a parallel bilayer of PtSe2 on SnS2 in AbC CaB stacking (sites lettered from the bottom, anions in capitals, strained to a common lattice) was studied in rev-vdW-DF2 (remark: not checked against measurements; sensitive to the choice of valence shells), where its relative stacking energy (AbC AbC taken as zero) equals 98.77 meV per unit cell and its van der Waals gap (distance between facing atomic planes) equals 3.706 Å.

an untwisted (0°) bilayer of SnS2 atop ZrS2 with the bottom-to-top stacking sequence AbC BcA (sites lettered from the bottom, anions in capitals, strained to a common lattice) was studied in HSE06-D3(BJ) on r2SCAN+rVV10 geometries (remark: not checked against measurements; sensitive to the layer spacing, which this method didn't relax), where its relative stacking energy (AbC AbC taken as zero) equals 21.95 meV per unit cell.